Calculated properties

Compound, Space group, System, Functional, Remark, Result
NbCo2B2, No. 36, "(0 1 0)-oriented surface, t_film = 19.0 Å", PBEsol, -, work function φ 4.54 eV
ordered NbW0.5Mo1.5, No. 65, "neutral Nb_W defect, 36-atom supercell", r2SCAN, -, average nearest-neighbor outward relaxation at the defect site 0.020 Å; maximum displacement of a host atom from its unrelaxed position 0.023 Å
SrNb2O6, C2/m, -, r2SCAN, -, formation enthalpy -3.16 eV/atom
Ca2CuZn4Ge3, C222, -, r2SCAN, -, mean density of states in a window of roughly ±0.4 eV centred on EF 0.244 states/eV per atom
MgRh2Bi4, R-3m, "(10-11) surface, 3.9 Å film", PBEsol, -, surface energy per unit area 0.62 J m-2
CdSnSCl2, No. 63, "isolated sheet, 2-layer stack", LDA, -, orientationally averaged effective hole mass (harmonic average) 2.051 m_0
LaZr2Sn, No. 63, "(0 0 1)-oriented surface, t_film = 8.8 Å", AM05, doubtful: it includes the strain energy of another functional's geometry, surface energy per unit area 1.47 J m-2
CdZn4O5, I-4, -, Hartree-Fock, -, strong-absorption onset (α = 10 μm⁻¹) 10.42 eV; R(589 nm) 4.936 %; n(589 nm) 1.571; extinction coefficient at 589 nm 0.000; n(193 nm) 1.641; extinction coefficient at 193 nm 0.000